r2SCAN on HSE06 geometries gives Sr on Hf's site next to Y on Hf's site in HfO2 in Pca21 (charge 0, spin 1/2, about C1 symmetry, nucleus: Hf with 7 O at 2.06 to 2.20 Å, 2.12 Å from the atom with the most spin) (remark: a lower, rearranged state exists; the electron may be partly the host's own) an integrated spin magnetization in the atom's Voronoi volume of -0.017 electrons.

r2SCAN on HSE06 geometries gives a complex of a Be atom occupying a Si lattice site and a Sc atom occupying a Si lattice site (Be<sub>Si</sub>–Sc<sub>Si</sub>) in 4H-CSi (4H polytype, charge 0, spin 1/2, on the quasi-cubic site of Si and the quasi-cubic site of Si, about C1 symmetry, nucleus: Si with 4 C at 1.85 to 1.90 Å, 4.01 Å from the atom with the most spin, mean of 2 alike) an integrated spin magnetization in the atom's Voronoi volume of 0.007 electrons.

PBEsol on HSE06 geometries gives a complex of an Al atom occupying a Zr lattice site and H at an interstitial site (Al<sub>Zr</sub>–H<sub>i</sub>) in HfZrO<sub>4</sub> (hafnium zirconium oxide) in #7 (polar orthorhombic phase, Hf and Zr in alternate (001) planes, charge -1, spin 1/2, about C1 symmetry, nucleus: Zr with 7 O at 2.09 to 2.48 Å, with the most spin) (remark: this charge is never the stable one) an integrated spin magnetization in the atom's Voronoi volume of 0.356 electrons.

HSE06 predicts that W on Ge's site in diamond-cubic Ge in Fd-3m (at the measured lattice, charge -1, spin 1/2, about D2d symmetry, nucleus: W with 4 Ge at 2.44 to 2.45 Å, part of the defect and with the most spin) has an integrated spin magnetization in the atom's Voronoi volume of 0.879 electrons, a s-orbital spin population in the atom's PAW sphere of 0.067 electrons, a N<sub>p</sub>↑ − N<sub>p</sub>↓ in the atom's PAW sphere of -0.001 electrons and an atomic d spin population ρ<sub>d</sub> (PAW sphere) of 0.683 electrons.

r2SCAN on HSE06 geometries predicts that a Sb atom occupying a Hf lattice site (Sb<sub>Hf</sub>) in zircon-type HfO<sub>4</sub>Si (charge 0, spin 1/2, about D2d symmetry, nucleus: Hf with 8 O at 2.11 to 2.26 Å, 6.59 Å from the atom with the most spin, mean of 4 alike) (remark: this charge is never the stable one) has an integrated spin magnetization in the atom's Voronoi volume of 0.001 electrons.

DD-PBE0 on HSE06 geometries predicts that a complex of a substitutional Ga dopant and Ni at an interstitial site (Ga<sub>Si</sub>–Ni<sub>i</sub>) in Si (charge 0, spin 1/2, about Cs symmetry, nucleus: Si with 1 Ni at 2.31 Å and 4 Si at 2.35 to 2.46 Å, 2.31 Å from the atom with the most spin) has an integrated spin magnetization in the atom's Voronoi volume of 0.063 electrons.

PBEsol on HSE06 geometries gives a complex of a Te atom occupying an As lattice site and a Ga monovacancy (Te<sub>As</sub>–V<sub>Ga</sub>) in GaAs (gallium arsenide) (charge -1, spin 1/2, about Cs symmetry, nucleus: As with 4 Ga at 2.45 to 2.47 Å, 4.05 Å from the atom with the most spin) (remark: sensitive to the k-mesh) an integrated spin magnetization in the atom's Voronoi volume of 0.034 electrons.

r2SCAN on HSE06 geometries predicts that a complex of a Te atom occupying a P lattice site and H at an interstitial site (Te<sub>P</sub>–H<sub>i</sub>) in GaP (gallium phosphide) (charge +1, spin 1/2, about Cs symmetry, nucleus: Ga with 4 P at 2.34 to 2.38 Å and 1 H at 2.56 Å, 3.92 Å from the atom with the most spin, mean of 2 alike) (remark: this charge is never the stable one) has an integrated spin magnetization in the atom's Voronoi volume of 0.034 electrons.

DD-PBE0 on HSE06 geometries gives a Cl atom occupying an O lattice site (Cl<sub>O</sub>) in cubic O<sub>3</sub>Y<sub>2</sub> in #206 (charge -1, spin 1, about C1 symmetry, nucleus: Y with 5 O at 2.17 to 2.38 Å and 1 Cl at 2.64 Å, 3.96 Å from the atom with the most spin) an integrated spin magnetization in the atom's Voronoi volume of 0.246 electrons.

PBEsol on HSE06 geometries gives a Bi atom occupying a Si lattice site (Bi<sub>Si</sub>) in beta-N<sub>4</sub>Si<sub>3</sub> (charge 0, spin 1/2, about Cs symmetry, nucleus: Si with 4 N at 1.71 to 1.73 Å, 4.22 Å from the atom with the most spin, mean of 2 alike) (remark: this charge is never the stable one) an integrated spin magnetization in the atom's Voronoi volume of 0.003 electrons.

HSE06 gives a Co atom occupying a Ti lattice site (Co<sub>Ti</sub>) in anatase O<sub>2</sub>Ti in #141 (charge +2, spin 3/2, about C1 symmetry, nucleus: Ti with 6 O at 1.86 to 2.32 Å, 3.13 Å from the atom with the most spin) (remark: a lower, rearranged state exists) an integrated spin magnetization in the atom's Voronoi volume of -0.015 electrons, a s-orbital spin population in the atom's PAW sphere of -0.001 electrons, a N<sub>p</sub>↑ − N<sub>p</sub>↓ in the atom's PAW sphere of -0.002 electrons and an atomic d spin population ρ<sub>d</sub> (PAW sphere) of -0.013 electrons.

r2SCAN on HSE06 geometries gives a complex of a C atom occupying a P lattice site and P on the In site (C<sub>P</sub>–P<sub>In</sub>) in InP (indium phosphide) (charge 0, spin 1/2, about Cs symmetry, nucleus: P with 1 P at 2.37 Å and 3 In at 2.60 to 2.67 Å, 3.8 Å from the atom with the most spin, mean of 2 alike) an integrated spin magnetization in the atom's Voronoi volume of 0.086 electrons.

HSE06 gives Cl on O's site next to Nb on Zr's site in monoclinic ZrO2 in P21/c (charge -1, spin 1/2, on the O site with 3 Zr at a mean 2.09 Å, about C1 symmetry, nucleus: Zr with 7 O at 2.11 to 2.31 Å, 3.02 Å from the atom with the most spin) an integrated spin magnetization in the atom's Voronoi volume of -0.050 electrons, a s-orbital spin population in the atom's PAW sphere of -0.004 electrons and an atomic d spin population ρ<sub>d</sub> (PAW sphere) of -0.036 electrons.

HSE06 gives a complex of a Li atom occupying an Al lattice site and a Ti atom occupying an Al lattice site (Li<sub>Al</sub>–Ti<sub>Al</sub>) in AlN (aluminum nitride) (charge -2, spin 1/2, about Cs symmetry, nucleus: Ti with 4 N at 1.86 to 2.16 Å, part of the defect and with the most spin) an integrated spin magnetization in the atom's Voronoi volume of 0.883 electrons, a s-orbital spin population in the atom's PAW sphere of 0.006 electrons, a N<sub>p</sub>↑ − N<sub>p</sub>↓ in the atom's PAW sphere of 0.006 electrons and an atomic d spin population ρ<sub>d</sub> (PAW sphere) of 0.826 electrons.

r2SCAN on HSE06 geometries gives a complex of a substitutional Ge dopant and a C self-interstitial (Ge<sub>C</sub>–C<sub>i</sub>) in diamond (C) (charge -1, spin 1/2, about Cs symmetry, nucleus: C with 3 C at 1.40 to 1.44 Å and 1 Ge at 1.81 Å, 1.4 Å from the atom with the most spin) an integrated spin magnetization in the atom's Voronoi volume of -0.006 electrons.

DD-PBE0 on HSE06 geometries gives an Y atom occupying a Sn lattice site (Y<sub>Sn</sub>) in rutile O<sub>2</sub>Sn in #136 (charge 0, spin 1/2, about Cs symmetry, nucleus: Sn with 6 O at 2.03 to 2.08 Å, 4.96 Å from the atom with the most spin, mean of 2 alike) an integrated spin magnetization in the atom's Voronoi volume of 0.000 electrons.

r2SCAN on HSE06 geometries gives a complex of a Ca atom occupying an Al lattice site and a F atom occupying an O lattice site (Ca<sub>Al</sub>–F<sub>O</sub>) in α-Al<sub>2</sub>O<sub>3</sub> (charge +1, spin 1/2, about C1 symmetry, nucleus: Ca with 5 O at 2.07 to 2.30 Å and 1 F at 2.10 Å, part of the defect, 4.06 Å from the atom with the most spin) an integrated spin magnetization in the atom's Voronoi volume of 0.013 electrons.

HSE06 predicts that a Ni atom occupying a Si lattice site (Ni<sub>Si</sub>) in zinc-blende GeSi in #216 (an ordered alloy, charge -1, spin 1/2, about Cs symmetry, nucleus: Si with 4 Ge at 2.39 to 2.41 Å, 3.94 Å from the atom with the most spin, mean of 2 alike) (remark: not the lowest state that a search found; not HSE06's ground state) has an integrated spin magnetization in the atom's Voronoi volume of 0.029 electrons, a s-orbital spin population in the atom's PAW sphere of 0.003 electrons, a N<sub>p</sub>↑ − N<sub>p</sub>↓ in the atom's PAW sphere of 0.007 electrons and an atomic d spin population ρ<sub>d</sub> (PAW sphere) of 0.001 electrons.